Computed values

Y2Zn16Ga [R3m, #160] by r2SCAN → calculated E_gap 0.00 eV
YRh6Ge3Si [P-6m2, #187] by r2SCAN → unscreened intraband plasma energy 3.25 eV, lowest principal unscreened plasma frequency 3.15 eV, lowest plasmon frequency 19.75 eV, total solar absorptance of an opaque surface 45 %, visible light transmittance of a 10 nm film 24 %, spectral width of the hyperbolic regime 0.00 eV
NaRuF6 [R-3, #148] by r2SCAN → largest magnetic moment from the spin density integrated over an atomic sphere 1.63 μ_B
AgUF6 [R-3, #148] by r2SCAN+U shifted to the HSE06 gap → refractive index in the long-wavelength limit 1.61, high-frequency dielectric constant ε_∞ 2.59, optical constant n at 589 nm 1.65, birefringence in the long-wavelength limit 0.048, birefringence value (Δn) at λ = 589 nm 0.061, reciprocal dispersive power 21
WCl5 [C2/m, #12] by r2SCAN+U+rVV10 → valence band effective density of states N_v at 300 K 7.5e+20 cm^-3, energy separation to the next valence band of the same spin 0.00 eV, absolute energy difference between the majority- and minority-spin VBMs 1.00 eV
BaP2 [Pc, #7] by r2SCAN+rVV10 shifted to the HSE06 gap → calculated excess of the optical onset over the energy gap 0.38 eV, absorption threshold for vertical transitions at α = 10 μm⁻¹ 1.99 eV, linear absorption coefficient (direct transitions, 589 nm) 16 per μm, ideal solar cell efficiency η (thickness L = 0.5 μm, direct absorption) 25.6 %
CoInF6 [P-1, #2] by r2SCAN+U → n-type DOS effective mass 24 mₑ, N_c at 300 K 2.9e+21 cm^-3, energy of the next same-spin conduction band above the lowest conduction band 0.15 eV, hole effective mass 3.8 mₑ, density of states effective mass of holes 3.7 mₑ, valence band effective density of states N_v at 300 K 1.8e+20 cm^-3
K(HF)(H2PO4) [P2_1/c, #14] by r2SCAN → hole band mass in a direction inclined at 2° to [001] 4.0 mₑ, hole effective mass along the b axis 7.2 mₑ
RbHgF4 [C2/c, #15] by r2SCAN shifted to the HSE06 gap → refractive index in the long-wavelength limit 1.71, high-frequency dielectric constant ε_∞ 2.92, optical constant n at 589 nm 1.93, birefringence in the long-wavelength limit 0.365, birefringence value (Δn) at λ = 589 nm 0.700, absorption threshold for vertical transitions at α = 1 μm⁻¹ 2.32 eV
CaSnO3 [Pnma] by r2SCAN → average Bader volume per Ca atom 11.5 Å3, average Bader volume per Sn atom 9.7 Å3, average Bader volume per O atom 13.5 Å3
As5Te7I [Cm, #8] by r2SCAN+rVV10 → band center ε_5p − E_VBM of occupied Te states -2.72 eV, I 5p PDOS per atom integrated over occupied states 5.0, band center ε_5p − E_VBM of occupied I states -3.23 eV
Zr10NiSnSb4 [I422] by r2SCAN → Sn 5p PDOS per atom integrated over occupied states 3.0, occupied Sn 5p band center relative to the Fermi level -3.01 eV, Sb 5s PDOS per atom integrated over occupied states 1.5, occupied Sb 5s band center relative to the Fermi level -10.22 eV, Sb 5p PDOS per atom integrated over occupied states 3.6, occupied Sb 5p band center relative to the Fermi level -3.63 eV